Computed values

Formula & Symmetry & Case & Method & Remark & Result \\
\hline
BaP$_4$Te$_2$ & #62 & As-on-P substitution (As$_\text{P}$), Wyckoff position 4c at (0.38, 0.25, 0.12) & r2SCAN+rVV10 with HSE06 band edges & further charges may be stable & transition level above valence band (+2/0) 0.04 eV; transition level below conduction band (+2/0) 1.67 eV \\
Y$_3$LuO$_6$ & #5 & Mg-on-Y substitution (Mg$_\text{Y}$), Wyckoff position 4c at (0.0, 0.28, 0.25) & hybrid DFT (HSE06) & - & transition level above valence band (+1/-1) 0.82 eV; transition level below conduction band (+1/-1) 4.77 eV \\
RbLaW2O8 & C2/m & N on O's site, site 4i at 0.49 0 0.65 & hybrid DFT (HSE06) & further charges may be stable & transition level above valence band (+3/+1) 1.39 eV; transition level below conduction band (+3/+1) 3.81 eV; transition level above valence band (+1/0) 1.65 eV; transition level below conduction band (+1/0) 3.54 eV; transition level above valence band (0/-1) 2.18 eV; transition level below conduction band (0/-1) 3.02 eV \\
InGa3N4 & P-43m & N on In's site & hybrid DFT (HSE06) & further charges may be stable & transition level above valence band (+2/+1) 0.78 eV; transition level below conduction band (+2/+1) 1.36 eV; transition level above valence band (+1/0) 2.04 eV; transition level below conduction band (+1/0) 0.10 eV \\
Cu$_2$CaS$_2$ & #164 & Cu-on-Ca antisite (Cu$_\text{Ca}$) & DD-RSH-CAM & - & transition level above valence band (0/-1) 0.07 eV; transition level below conduction band (0/-1) 2.89 eV \\
C9H7AgN2 & P21 & hydrogen vacancy, Wyck. 2a, frac. coords. 0.45 0.34 0.78 & hybrid DFT (HSE06) & - & transition level above valence band (0/-1) 2.91 eV; transition level below conduction band (0/-1) 0.87 eV \\
SnAg$_2$Se$_2$S & #36 & N-on-Se substitution (N$_\text{Se}$) & hybrid DFT (HSE06) & - & transition level above valence band (0/-1) 0.46 eV; transition level below conduction band (0/-1) 0.35 eV \\
BaSb2O6 & P-31m & Sb vacancy & r2SCAN with HSE06 band edges & - & transition level above valence band (0/-1) 2.71 eV; transition level below conduction band (0/-1) 2.12 eV; transition level above valence band (-1/-2) 3.39 eV; transition level below conduction band (-1/-2) 1.44 eV; transition level above valence band (-2/-3) 3.66 eV; transition level below conduction band (-2/-3) 1.17 eV \\
TlCdN$_3$O$_6$ & #146 & O self-interstitial (O$_\text{i}$) & r2SCAN with HSE06 band edges & - & transition level above valence band (+1/0) 0.20 eV; transition level below conduction band (+1/0) 3.66 eV; transition level above valence band (0/-1) 1.24 eV; transition level below conduction band (0/-1) 2.62 eV; transition level above valence band (-1/-2) 3.25 eV; transition level below conduction band (-1/-2) 0.60 eV \\
ZnInGaO$_4$ (indium gallium zinc oxide) & #160 & Hf-on-Zn substitution (Hf$_\text{Zn}$) & DD-RSH-CAM & further charges may be stable & transition level above valence band (+2/+1) 4.36 eV; transition level below conduction band (+2/+1) 0.11 eV; transition level above valence band (+1/0) 4.44 eV; transition level below conduction band (+1/0) 0.03 eV \\
BN & F-43m & C on B's site next to interstitial H & PBE0 & - & transition level above valence band (+2/+1) 1.91 eV; transition level above valence band (+1/0) 2.98 eV; transition level above valence band (0/-2) 5.99 eV \\
NaSi (sodium silicide) & #15 & Sb-on-Si substitution (Sb$_\text{Si}$), 8f site at (0.06, 0.2, 0.69) & r2SCAN with HSE06 band edges & - & transition level above valence band (+1/0) 0.93 eV; transition level below conduction band (+1/0) 0.75 eV \\
pyrite-type MgSe$_2$ & - & H interstitial (H$_\text{i}$) & r2SCAN with HSE06 band edges & further charges may be stable & transition level above valence band (+1/-1) 1.09 eV; transition level below conduction band (+1/-1) 1.55 eV \\
C2H10N2O6P2Zn2 & P21/c & Cl on O's site, site 4e at 0.43 0.73 0.2 & hybrid DFT (HSE06) & - & transition level above valence band (+1/0) 3.95 eV; transition level below conduction band (+1/0) 3.15 eV; transition level above valence band (0/-1) 3.95 eV; transition level below conduction band (0/-1) 3.15 eV \\
SnAu$_3$P$_7$ & #11 & Se-on-P substitution (Se$_\text{P}$), Wyck. 4f, x/a = 0.28, y/b = 0.09, z/c = 0.2 & hybrid DFT (HSE06) & - & transition level above valence band (+1/0) 0.46 eV; transition level below conduction band (+1/0) 0.01 eV \\
m-zirconia & - & Hf-on-Zr substitution paired with an Al-on-Zr substitution (Hf$_\text{Zr}$–Al$_\text{Zr}$) & PBE0 & the host may rearrange around Al_Zr–Hf_Zr(+1) & transition level above valence band (+1/0) 0.92 eV \\